Computed values

MgHgS2 (space group R3m), at 300 K by r2SCAN meta-GGA → lattice thermal conductivity along the a axis within a single 100 nm grain 3.4 W m-1 K-1, intragrain lattice thermal conductivity along b for a grain size of 100 nm 3.4 W m-1 K-1, lattice thermal conductivity κ$_{L}$ of an individual 100 nm crystallite along the c axis 0.83 W m-1 K-1
Mg2GeSe4 (space group I-42m), at 300 K by r²SCAN+rVV10 → lattice thermal conductivity along the a axis within a single 100 nm grain 2.3 W m-1 K-1, intragrain lattice thermal conductivity along b for a grain size of 100 nm 2.3 W m-1 K-1, lattice thermal conductivity κ$_{L}$ of an individual 100 nm crystallite along the c axis 3.3 W m-1 K-1
monoclinic Sr3Y2UP6 (space group C2/m, monoclinic), at 600 K by r²SCAN+rVV10 → lattice thermal conductivity along the a axis within a single 100 nm grain 3.0 W m-1 K-1, intragrain lattice thermal conductivity along b for a grain size of 100 nm 2.8 W m-1 K-1, lattice thermal conductivity κ$_{L}$ of an individual 100 nm crystallite along the c axis 2.7 W m-1 K-1
CaAg$_{2}$F$_{8}$ (space group I422), temp. 300 K by r2SCAN meta-GGA → lattice thermal conductivity along the a axis within a single 100 nm grain 1.2 W m-1 K-1, intragrain lattice thermal conductivity along b for a grain size of 100 nm 1.2 W m-1 K-1, lattice thermal conductivity κ$_{L}$ of an individual 100 nm crystallite along the c axis 1.4 W m-1 K-1
La2GeI2 (space group P-3m1), at 300 K by r²SCAN+rVV10 → lattice thermal conductivity along the a axis within a single 100 nm grain 3.2 W m-1 K-1, intragrain lattice thermal conductivity along b for a grain size of 100 nm 3.2 W m-1 K-1, lattice thermal conductivity κ$_{L}$ of an individual 100 nm crystallite along the c axis 0.43 W m-1 K-1
zinc(II) carbonate (ZnCO$_{3}$) (space group Pnma), temp. 600 K by r2SCAN meta-GGA → lattice thermal conductivity along the a axis within a single 100 nm grain 1.7 W m-1 K-1, intragrain lattice thermal conductivity along b for a grain size of 100 nm 1.8 W m-1 K-1, lattice thermal conductivity κ$_{L}$ of an individual 100 nm crystallite along the c axis 1.8 W m-1 K-1
wurtzite-stannite copper zinc silicon selenide, temp. 300 K by r2SCAN meta-GGA → lattice thermal conductivity along the a axis within a single 100 nm grain 2.3 W m-1 K-1, intragrain lattice thermal conductivity along b for a grain size of 100 nm 1.8 W m-1 K-1, lattice thermal conductivity κ$_{L}$ of an individual 100 nm crystallite along the c axis 2.3 W m-1 K-1
NiMnS$_{4}$ (space group C2/m), temp. 600 K by r²SCAN+rVV10 (remark: metallic, and in good metals electrons carry most of the heat; the lattice part leaves out scattering by electrons, so may be too high) → lattice thermal conductivity along the a axis within a single 100 nm grain 3.9 W m-1 K-1, intragrain lattice thermal conductivity along b for a grain size of 100 nm 19 W m-1 K-1, lattice thermal conductivity κ$_{L}$ of an individual 100 nm crystallite along the c axis 15 W m-1 K-1
MnV$_{2}$TeO$_{7}$ (space group P$\bar{1}$), temp. 300 K by r²SCAN+U → lattice thermal conductivity along the a axis within a single 100 nm grain 4.2 W m-1 K-1, intragrain lattice thermal conductivity along b for a grain size of 100 nm 3.5 W m-1 K-1, lattice thermal conductivity κ$_{L}$ of an individual 100 nm crystallite along the c axis 2.3 W m-1 K-1
Ag2BeSiS4 (space group I-4), at 300 K by r2SCAN meta-GGA → lattice thermal conductivity along the a axis within a single 100 nm grain 1.2 W m-1 K-1, intragrain lattice thermal conductivity along b for a grain size of 100 nm 1.2 W m-1 K-1, lattice thermal conductivity κ$_{L}$ of an individual 100 nm crystallite along the c axis 1.0 W m-1 K-1
AgGaSnSe$_{4}$ (space group I$\bar{4}$), temp. 300 K by r²SCAN+rVV10 → lattice thermal conductivity along the a axis within a single 100 nm grain 1.2 W m-1 K-1, intragrain lattice thermal conductivity along b for a grain size of 100 nm 1.2 W m-1 K-1, lattice thermal conductivity κ$_{L}$ of an individual 100 nm crystallite along the c axis 1.4 W m-1 K-1
ordered Mg$_{0.2}$Zn$_{0.8}$Te (space group P3m1), temp. 300 K by r²SCAN+rVV10 → lattice thermal conductivity along the a axis within a single 100 nm grain 5.2 W m-1 K-1, intragrain lattice thermal conductivity along b for a grain size of 100 nm 5.2 W m-1 K-1, lattice thermal conductivity κ$_{L}$ of an individual 100 nm crystallite along the c axis 2.8 W m-1 K-1
spiroffite-type Co$_{2}$Te$_{3}$O$_{8}$, temp. 300 K by r²SCAN+U → lattice thermal conductivity along the a axis within a single 100 nm grain 2.1 W m-1 K-1, intragrain lattice thermal conductivity along b for a grain size of 100 nm 1.7 W m-1 K-1, lattice thermal conductivity κ$_{L}$ of an individual 100 nm crystallite along the c axis 2.2 W m-1 K-1
CaLaAsTe (space group R3m), temp. 300 K by r²SCAN+rVV10 → lattice thermal conductivity along the a axis within a single 100 nm grain 4.2 W m-1 K-1, intragrain lattice thermal conductivity along b for a grain size of 100 nm 4.2 W m-1 K-1, lattice thermal conductivity κ$_{L}$ of an individual 100 nm crystallite along the c axis 2.8 W m-1 K-1
YAuSnS$_{3}$ (space group Pnma), temp. 600 K by r2SCAN meta-GGA → lattice thermal conductivity along the a axis within a single 100 nm grain 0.46 W m-1 K-1, intragrain lattice thermal conductivity along b for a grain size of 100 nm 0.76 W m-1 K-1, lattice thermal conductivity κ$_{L}$ of an individual 100 nm crystallite along the c axis 0.50 W m-1 K-1
Hf5Ge4 (space group Pnma), at 600 K by r2SCAN meta-GGA (remark: metallic, and in good metals electrons carry most of the heat; the lattice part leaves out scattering by electrons, so may be too high) → lattice thermal conductivity along the a axis within a single 100 nm grain 1.5 W m-1 K-1, intragrain lattice thermal conductivity along b for a grain size of 100 nm 1.4 W m-1 K-1, lattice thermal conductivity κ$_{L}$ of an individual 100 nm crystallite along the c axis 1.3 W m-1 K-1
stetindite (cerium(IV) orthosilicate), temp. 300 K by r2SCAN meta-GGA → lattice thermal conductivity along the a axis within a single 100 nm grain 6.9 W m-1 K-1, intragrain lattice thermal conductivity along b for a grain size of 100 nm 6.9 W m-1 K-1, lattice thermal conductivity κ$_{L}$ of an individual 100 nm crystallite along the c axis 8.2 W m-1 K-1
BaLa$_{2}$MnSe$_{5}$ (space group I4/mcm), temp. 600 K by r²SCAN+rVV10 → lattice thermal conductivity along the a axis within a single 100 nm grain 0.54 W m-1 K-1, intragrain lattice thermal conductivity along b for a grain size of 100 nm 0.54 W m-1 K-1, lattice thermal conductivity κ$_{L}$ of an individual 100 nm crystallite along the c axis 0.46 W m-1 K-1
CaNi$_{2}$O$_{3}$(O$_{2}$) (space group Pmmn), temp. 600 K by r²SCAN+U → lattice thermal conductivity along the a axis within a single 100 nm grain 4.5 W m-1 K-1, intragrain lattice thermal conductivity along b for a grain size of 100 nm 3.9 W m-1 K-1, lattice thermal conductivity κ$_{L}$ of an individual 100 nm crystallite along the c axis 1.6 W m-1 K-1
CoIn$_{2}$SnO$_{6}$ (space group R3), temp. 600 K by r²SCAN+U → lattice thermal conductivity along the a axis within a single 100 nm grain 3.3 W m-1 K-1, intragrain lattice thermal conductivity along b for a grain size of 100 nm 3.3 W m-1 K-1, lattice thermal conductivity κ$_{L}$ of an individual 100 nm crystallite along the c axis 3.1 W m-1 K-1
Rb$_{2}$ZrAs$_{2}$S$_{6}$ (space group P$\bar{3}$), temp. 300 K by r²SCAN+rVV10 → lattice thermal conductivity along the a axis within a single 100 nm grain 1.1 W m-1 K-1, intragrain lattice thermal conductivity along b for a grain size of 100 nm 1.1 W m-1 K-1, lattice thermal conductivity κ$_{L}$ of an individual 100 nm crystallite along the c axis 0.59 W m-1 K-1
SrPd(PO$_{4}$)$_{2}$ (space group C2/c), temp. 300 K by r2SCAN meta-GGA → lattice thermal conductivity along the a axis within a single 100 nm grain 1.7 W m-1 K-1, intragrain lattice thermal conductivity along b for a grain size of 100 nm 3.5 W m-1 K-1, lattice thermal conductivity κ$_{L}$ of an individual 100 nm crystallite along the c axis 2.1 W m-1 K-1
MgBeO$_{2}$ (space group Pna2$_{1}$), temp. 300 K by r2SCAN meta-GGA → lattice thermal conductivity along the a axis within a single 100 nm grain 13 W m-1 K-1, intragrain lattice thermal conductivity along b for a grain size of 100 nm 14 W m-1 K-1, lattice thermal conductivity κ$_{L}$ of an individual 100 nm crystallite along the c axis 15 W m-1 K-1
Ca$_{2}$Hf$_{3}$O$_{8}$ (space group C2/m), temp. 300 K by r2SCAN meta-GGA → lattice thermal conductivity along the a axis within a single 100 nm grain 3.1 W m-1 K-1, intragrain lattice thermal conductivity along b for a grain size of 100 nm 4.4 W m-1 K-1, lattice thermal conductivity κ$_{L}$ of an individual 100 nm crystallite along the c axis 5.4 W m-1 K-1
CsGdCdSe$_{3}$ (space group Cmcm), temp. 300 K by r²SCAN+rVV10 → lattice thermal conductivity along the a axis within a single 100 nm grain 1.6 W m-1 K-1, intragrain lattice thermal conductivity along b for a grain size of 100 nm 0.48 W m-1 K-1, lattice thermal conductivity κ$_{L}$ of an individual 100 nm crystallite along the c axis 1.1 W m-1 K-1
vanadium difluoride (VF$_{2}$) (space group P4$_{2}$/mnm), temp. 600 K by r²SCAN+U → lattice thermal conductivity along the a axis within a single 100 nm grain 4.2 W m-1 K-1, intragrain lattice thermal conductivity along b for a grain size of 100 nm 4.2 W m-1 K-1, lattice thermal conductivity κ$_{L}$ of an individual 100 nm crystallite along the c axis 7.0 W m-1 K-1
Ca$_{5}$Sb$_{2}$Te$_{2}$ (space group Cmce), temp. 600 K by r²SCAN+rVV10 → lattice thermal conductivity along the a axis within a single 100 nm grain 0.58 W m-1 K-1, intragrain lattice thermal conductivity along b for a grain size of 100 nm 0.51 W m-1 K-1, lattice thermal conductivity κ$_{L}$ of an individual 100 nm crystallite along the c axis 0.58 W m-1 K-1
AlPS4 (space group P-42c), at 300 K by r²SCAN+rVV10 → lattice thermal conductivity along the a axis within a single 100 nm grain 5.7 W m-1 K-1, intragrain lattice thermal conductivity along b for a grain size of 100 nm 5.7 W m-1 K-1, lattice thermal conductivity κ$_{L}$ of an individual 100 nm crystallite along the c axis 0.61 W m-1 K-1
BaCu$_{4}$TiO(PO$_{4}$)$_{4}$ (space group P42$_{1}$2), temp. 300 K by r2SCAN meta-GGA → lattice thermal conductivity along the a axis within a single 100 nm grain 2.5 W m-1 K-1, intragrain lattice thermal conductivity along b for a grain size of 100 nm 2.5 W m-1 K-1, lattice thermal conductivity κ$_{L}$ of an individual 100 nm crystallite along the c axis 1.5 W m-1 K-1
Y$_{2}$NiRhO$_{6}$ (space group P2$_{1}$/c), temp. 300 K by r²SCAN+U → lattice thermal conductivity along the a axis within a single 100 nm grain 3.8 W m-1 K-1, intragrain lattice thermal conductivity along b for a grain size of 100 nm 4.0 W m-1 K-1, lattice thermal conductivity κ$_{L}$ of an individual 100 nm crystallite along the c axis 3.6 W m-1 K-1
Bi$_{2}$CdGeO$_{6}$ (space group Pbcn), temp. 300 K by r2SCAN meta-GGA → lattice thermal conductivity along the a axis within a single 100 nm grain 0.90 W m-1 K-1, intragrain lattice thermal conductivity along b for a grain size of 100 nm 0.65 W m-1 K-1, lattice thermal conductivity κ$_{L}$ of an individual 100 nm crystallite along the c axis 1.3 W m-1 K-1
K2Sc2SnS6 (space group C2/m), at 300 K by r²SCAN+rVV10 → lattice thermal conductivity along the a axis within a single 100 nm grain 2.4 W m-1 K-1, intragrain lattice thermal conductivity along b for a grain size of 100 nm 2.3 W m-1 K-1, lattice thermal conductivity κ$_{L}$ of an individual 100 nm crystallite along the c axis 1.2 W m-1 K-1